* HfO2 (space group Pca21), Al on Hf's site next to interstitial H, charge -2, C1 symmetry: DFT (r2SCAN) shortest defect bond length d_H-Hf from a single-k-point calculation in the 96-site supercell 1.978 angstrom, total spin moment m<sub>spin</sub> 0 Bohr magnetons